crystal, space group, functional, result
Sc₃CuAl₃Ge₂, "P6̄2m, #189", r2SCAN meta-GGA, modulus of the copper nuclear quadrupole coupling e²Qq/h 9.40 MHz; highest pure quadrupole resonance frequency of copper 4.70 MHz; zz component of the Al electric-field-gradient tensor in its principal axis system -0.81 ×10²¹ V/m²; EFG asymmetry parameter η at the Al site 0.64; modulus of the aluminum nuclear quadrupole coupling e²Qq/h 2.87 MHz; highest pure quadrupole resonance frequency of aluminum 0.806 MHz
NaSrPaO₄, "Imma, #74", r2SCAN meta-GGA, modulus of the strontium nuclear quadrupole coupling e²Qq/h 68.3 MHz; highest pure quadrupole resonance frequency of strontium 10.5 MHz; zz component of the Pa electric-field-gradient tensor in its principal axis system 54.4 ×10²¹ V/m²; EFG asymmetry parameter η at the Pa site 0.82
SrAu₉Zn₂, "I4₁/amd, #141", r2SCAN meta-GGA, modulus of the zinc nuclear quadrupole coupling e²Qq/h 8.40 MHz; highest pure quadrupole resonance frequency of zinc 2.45 MHz
Na₃Ca₂NbO₆, "Fddd, #70", r2SCAN meta-GGA, modulus of the niobium nuclear quadrupole coupling e²Qq/h 12.0 MHz; highest pure quadrupole resonance frequency of niobium 1.94 MHz
KCeNiS₃, "Cmcm, #63", r2SCAN meta-GGA, modulus of the nickel nuclear quadrupole coupling e²Qq/h 56.2 MHz; highest pure quadrupole resonance frequency of nickel 28.8 MHz
K₃Ca₂RuO₆, "C2/m, #12", r2SCAN meta-GGA, modulus of the ruthenium nuclear quadrupole coupling e²Qq/h 6.85 MHz; highest pure quadrupole resonance frequency of ruthenium 2.05 MHz
TiTa₂Nb₅, "I4/mmm, #139", r2SCAN meta-GGA, modulus of the tantalum nuclear quadrupole coupling e²Qq/h 77.8 MHz; highest pure quadrupole resonance frequency of tantalum 16.7 MHz
RbBiS₂, "R3̄m, #166", r²SCAN+rVV10, modulus of the bismuth nuclear quadrupole coupling e²Qq/h 28.9 MHz; highest pure quadrupole resonance frequency of bismuth 4.81 MHz; zz component of the S electric-field-gradient tensor in its principal axis system -1.28 ×10²¹ V/m²; EFG asymmetry parameter η at the S site 0.00; modulus of the sulfur nuclear quadrupole coupling e²Qq/h 2.15 MHz; highest pure quadrupole resonance frequency of sulfur 1.07 MHz
Sr₂NiCuSn₄, "Amm2, #38", r2SCAN meta-GGA, modulus of the copper nuclear quadrupole coupling e²Qq/h 4.57 MHz; highest pure quadrupole resonance frequency of copper 2.49 MHz
Sc₄SnC₂Sb, "P6̄m2, #187", r2SCAN meta-GGA, modulus of the antimony nuclear quadrupole coupling e²Qq/h 459 MHz; highest pure quadrupole resonance frequency of antimony 138 MHz
BaLaS₂, "P6₃/mmc, #194", r²SCAN+rVV10, modulus of the lanthanum nuclear quadrupole coupling e²Qq/h 10.4 MHz; highest pure quadrupole resonance frequency of lanthanum 2.23 MHz; zz component of the S electric-field-gradient tensor in its principal axis system -0.17 ×10²¹ V/m²; EFG asymmetry parameter η at the S site 0.00; modulus of the sulfur nuclear quadrupole coupling e²Qq/h 0.280 MHz; highest pure quadrupole resonance frequency of sulfur 0.140 MHz
Sr4MgGa2, R-3m, r2SCAN meta-GGA, modulus of the gallium nuclear quadrupole coupling e²Qq/h 3.26 MHz; highest pure quadrupole resonance frequency of gallium 1.63 MHz
Rb2NpBr4F2, C2/m, r²SCAN+U, modulus of the bromine nuclear quadrupole coupling e²Qq/h 86.8 MHz; highest pure quadrupole resonance frequency of bromine 46.3 MHz; zz component of the F electric-field-gradient tensor in its principal axis system 3.76 ×10²¹ V/m²; EFG asymmetry parameter η at the F site 0.25
SrGaUO₅, "C2/c, #15", r²SCAN+U, modulus of the gallium nuclear quadrupole coupling e²Qq/h 12.5 MHz; highest pure quadrupole resonance frequency of gallium 6.41 MHz
LaNiCu₂, "Cmcm, #63", r2SCAN meta-GGA, modulus of the nickel nuclear quadrupole coupling e²Qq/h 32.2 MHz; highest pure quadrupole resonance frequency of nickel 16.1 MHz; zz component of the Cu electric-field-gradient tensor in its principal axis system 4.28 ×10²¹ V/m²; EFG asymmetry parameter η at the Cu site 0.14; modulus of the copper nuclear quadrupole coupling e²Qq/h 22.8 MHz; highest pure quadrupole resonance frequency of copper 11.4 MHz
La₂Ir₃PdSb₄, "P4̄m2, #115", r2SCAN meta-GGA, modulus of the palladium nuclear quadrupole coupling e²Qq/h 21.6 MHz; highest pure quadrupole resonance frequency of palladium 6.48 MHz
post-perovskite MgGeO₃, -, r2SCAN meta-GGA, modulus of the germanium nuclear quadrupole coupling e²Qq/h 8.16 MHz; highest pure quadrupole resonance frequency of germanium 1.34 MHz
RbCeTiSe4, P21/m, r²SCAN+rVV10, modulus of the titanium nuclear quadrupole coupling e²Qq/h 17.2 MHz; highest pure quadrupole resonance frequency of titanium 3.56 MHz
Ba₂Pd₆InAs, "R3̄m, #166", r2SCAN meta-GGA, modulus of the indium nuclear quadrupole coupling e²Qq/h 531 MHz; highest pure quadrupole resonance frequency of indium 88.5 MHz; zz component of the As electric-field-gradient tensor in its principal axis system 5.30 ×10²¹ V/m²; EFG asymmetry parameter η at the As site 0.00; modulus of the arsenic nuclear quadrupole coupling e²Qq/h 39.8 MHz; highest pure quadrupole resonance frequency of arsenic 19.9 MHz
CuGa₂AsSe₂, "I4̄m2, #119", r2SCAN meta-GGA, modulus of the gallium nuclear quadrupole coupling e²Qq/h 12.5 MHz; highest pure quadrupole resonance frequency of gallium 6.67 MHz; zz component of the As electric-field-gradient tensor in its principal axis system 0.83 ×10²¹ V/m²; EFG asymmetry parameter η at the As site 0.00; modulus of the arsenic nuclear quadrupole coupling e²Qq/h 6.23 MHz; highest pure quadrupole resonance frequency of arsenic 3.11 MHz
MnNi₅As, "P4/mmm, #123", r2SCAN meta-GGA, modulus of the arsenic nuclear quadrupole coupling e²Qq/h 24.4 MHz; highest pure quadrupole resonance frequency of arsenic 12.2 MHz
RbBrCl, "I4/mmm, #139", r²SCAN+rVV10, modulus of the bromine nuclear quadrupole coupling e²Qq/h 658 MHz; highest pure quadrupole resonance frequency of bromine 329 MHz; zz component of the Cl electric-field-gradient tensor in its principal axis system 8.37 ×10²¹ V/m²; EFG asymmetry parameter η at the Cl site 0.00; modulus of the chlorine nuclear quadrupole coupling e²Qq/h 16.5 MHz; highest pure quadrupole resonance frequency of chlorine 8.27 MHz
CsRbGeSeS₂, "C2/m, #12", r²SCAN+rVV10, modulus of the rubidium nuclear quadrupole coupling e²Qq/h 8.96 MHz; highest pure quadrupole resonance frequency of rubidium 4.80 MHz; zz component of the Ge electric-field-gradient tensor in its principal axis system -8.89 ×10²¹ V/m²; EFG asymmetry parameter η at the Ge site 0.79; modulus of the germanium nuclear quadrupole coupling e²Qq/h 42.2 MHz; highest pure quadrupole resonance frequency of germanium 6.66 MHz
Sc2Zr2SbAs, I4mm, r2SCAN meta-GGA, modulus of the antimony nuclear quadrupole coupling e²Qq/h 25.2 MHz; highest pure quadrupole resonance frequency of antimony 7.55 MHz; zz component of the As electric-field-gradient tensor in its principal axis system -2.10 ×10²¹ V/m²; EFG asymmetry parameter η at the As site 0.00; modulus of the arsenic nuclear quadrupole coupling e²Qq/h 15.8 MHz; highest pure quadrupole resonance frequency of arsenic 7.90 MHz
AgMgAsO₄, "I4̄, #82", r2SCAN meta-GGA, modulus of the oxygen nuclear quadrupole coupling e²Qq/h 7.34 MHz; highest pure quadrupole resonance frequency of oxygen 2.15 MHz
BaSrAuI, R3m, r²SCAN+rVV10, modulus of the strontium nuclear quadrupole coupling e²Qq/h 7.94 MHz; highest pure quadrupole resonance frequency of strontium 1.32 MHz; zz component of the I electric-field-gradient tensor in its principal axis system 4.22 ×10²¹ V/m²; EFG asymmetry parameter η at the I site 0.00; modulus of the iodine nuclear quadrupole coupling e²Qq/h 70.2 MHz; highest pure quadrupole resonance frequency of iodine 21.0 MHz
NbZnAl₂, "P4/mmm, #123", r2SCAN meta-GGA, modulus of the zinc nuclear quadrupole coupling e²Qq/h 11.6 MHz; highest pure quadrupole resonance frequency of zinc 3.48 MHz; zz component of the Al electric-field-gradient tensor in its principal axis system 2.30 ×10²¹ V/m²; EFG asymmetry parameter η at the Al site 0.02; modulus of the aluminum nuclear quadrupole coupling e²Qq/h 8.15 MHz; highest pure quadrupole resonance frequency of aluminum 2.45 MHz
K₃BiO₃, "I4̄3m, #217", r2SCAN meta-GGA, modulus of the bismuth nuclear quadrupole coupling e²Qq/h 436 MHz; highest pure quadrupole resonance frequency of bismuth 72.7 MHz; zz component of the O electric-field-gradient tensor in its principal axis system 8.78 ×10²¹ V/m²; EFG asymmetry parameter η at the O site 0.01; modulus of the oxygen nuclear quadrupole coupling e²Qq/h 5.43 MHz; highest pure quadrupole resonance frequency of oxygen 1.63 MHz
La₂Pd₆Ge, "R3̄m, #166", r2SCAN meta-GGA, modulus of the palladium nuclear quadrupole coupling e²Qq/h 166 MHz; highest pure quadrupole resonance frequency of palladium 45.6 MHz; zz component of the Ge electric-field-gradient tensor in its principal axis system -5.63 ×10²¹ V/m²; EFG asymmetry parameter η at the Ge site 0.00; modulus of the germanium nuclear quadrupole coupling e²Qq/h 26.7 MHz; highest pure quadrupole resonance frequency of germanium 4.44 MHz
Li₃GaAl₂O₆, "C2/m, #12", r2SCAN meta-GGA, modulus of the aluminum nuclear quadrupole coupling e²Qq/h 1.77 MHz; highest pure quadrupole resonance frequency of aluminum 0.530 MHz
Ba2HfAs3, Cmcm, r²SCAN+rVV10, modulus of the hafnium nuclear quadrupole coupling e²Qq/h 788 MHz; highest pure quadrupole resonance frequency of hafnium 165 MHz
Ba₂Cu₃O₄Cl₂, "I4/mmm, #139", r²SCAN+U, modulus of the oxygen nuclear quadrupole coupling e²Qq/h 5.20 MHz; highest pure quadrupole resonance frequency of oxygen 1.47 MHz; zz component of the Cl electric-field-gradient tensor in its principal axis system 0.94 ×10²¹ V/m²; EFG asymmetry parameter η at the Cl site 0.00; modulus of the chlorine nuclear quadrupole coupling e²Qq/h 1.86 MHz; highest pure quadrupole resonance frequency of chlorine 0.931 MHz